We ran GGA-PBEsol on MnIrCoAl (P4/nmm) (+1.6% uniaxial strain along [001]) and found that its DOS near EF (about ±0.2 eV) is 0.652 states/eV per atom, its spin polarisation near the Fermi level is 84.84 %, its largest on-site spin moment is 3.004 μ_B, its μ_orb of the most magnetic element is 0.049 μ_B, its energy difference ΔE with respect to the unstrained lattice is 1.534 meV per atom and its longitudinal stress in uniaxial tension (+) or compression (−) is 2.569 GPa.